DFT results

Bi2Os2O7 (Fd-3m) was studied in SevenNet-l3i5 (machine-learned potential), where its formation enthalpy equals -1.1 eV per atom.
Within PBEsol, Ti₅CN₄ (#166) (-1% (0001) biaxial strain) is found to have a calculated band gap of 0.0 eV.
Within r2SCAN, In₄GaNAs₄ (#107) (remark: doubtful: it includes the strain energy of another functional's geometry) is found to have a formation enthalpy of 0.0 eV per atom.
Within PET-OMat-S (machine-learned potential), TiZrSe₄ (#187) (remark: doubtful: it includes the strain energy of another functional's geometry) is found to have a formation enthalpy of -1.1 eV per atom.